First-principles data

PBEsol on r²SCAN+rVV10 geometries predicts that perovskite SrHfO3 with 1 Sr for Hf and 1 O vacancy in 8 formula units (lowest arrangement found, stress-free, space group P1, pseudocubic axes a ≤ b ≤ c) (remark: this method missed its lab check) has an optical dielectric constant ε_opt (E ∥ a) of 4.33, an optical dielectric constant along the b axis of 4.30 and an optical permittivity ε∞ along c of 4.28.